Simulation summary

[TASK] a C dangling bond (backed by three Si) near the interface of nitrided SiO2 on the polar faces of 4H-SiC, 1.0 Å into the 4H-SiC from interface 2, the C face, (000-1), of 4H-SiC against nitrided SiO2 (remark: one site in one model; one charge is only metastable; the same calculation in HSE06 failed its lab check): transition level above valence band of 4H-SiC (+1/0) = -0.36 eV